Computed values

luzonite Ga₀.₇₅Al₀.₂₅As
functional: an optimally tuned hybrid (PBE-based, with a spin-orbit correction)
calculated optimally tuned hybrid-functional separation between the lowest direct gap and the fundamental gap: 0.00 eV

TaO(AsO₄) (Pca2₁, no. 29)
functional: an optimally tuned hybrid (PBE-based, with a spin-orbit correction)
calculated optimally tuned hybrid-functional separation between the lowest direct gap and the fundamental gap: 0.00 eV